ZrC [Fm3̄m], oxygen hopping between interstitial positions, resting state: O_C + kicked-out C; r²SCAN+rVV10 on rescaled r²SCAN geometries (remark: not checked against measurements; reaching this path from the most stable site may cost more); activation barrier for 3D migration neglecting zero-point vibrational energy 2.27 eV; ZPE-corrected 3D migration barrier (ZPE from r2SCAN) 2.30 eV
Ti [P6₃/mmc], sulfur hopping between interstitial positions; RPBE on rescaled r²SCAN geometries (remark: not checked against measurements); activation barrier for 3D migration neglecting zero-point vibrational energy 1.49 eV; ZPE-corrected 3D migration barrier (ZPE from r2SCAN) 1.47 eV
WN [Pm-3m], O migration by the interstitial mechanism, at rest O takes a site of N and pushes that atom out; r²SCAN+rVV10 on rescaled r²SCAN geometries (remark: not checked against measurements; the lowest interstitial has a host atom off its site, which may take a high barrier to reach; in the undisturbed crystal it would dissolve less, bind to vacancies much more strongly and perhaps move faster; the barrier for three-dimensional diffusion is at rougher settings; one hop wasn't confirmed by a DFT saddle, so a barrier may be higher; a lower path may have been missed; reaching this path from the most stable site may cost more); activation barrier for 3D migration neglecting zero-point vibrational energy 5.85 eV; ZPE-corrected 3D migration barrier (ZPE from r2SCAN) 5.84 eV
HfB₂ [P6/mmm], hydrogen hopping between interstitial positions; r2SCAN (remark: not checked against measurements); activation barrier for 3D migration neglecting zero-point vibrational energy 1.33 eV; ZPE-corrected migration barrier for 3D diffusion 1.31 eV